{"formula": "ZrN", "sg": "Fm-3m", "case": "under a constant hydrostatic pressure of 8 GPa, in shear on (110) along [1-10], other stresses relaxed, stress and strain counted from the hydrostatic state", "xc": "r²SCAN", "remark": "past the first instability in r2SCAN", "shortest Zr-N distance (among the unstrained crystal's neighbours, at the highest stress) [Å]": 2.14, "longest Zr-N distance (among the unstrained crystal's neighbours, at the highest stress) [Å]": 2.60}